Task: estimate the ωB97M(2)//PBE0-D3(BJ) result for the gas-phase reaction Pd(allyl)(hfac) → Pd(allyl) + hfac (hfac: hexafluoroacetylacetonato) (remark: not checked against measurements).
Answer: bond dissociation enthalpy (BDE) at 298 K 438.6 kJ mol⁻¹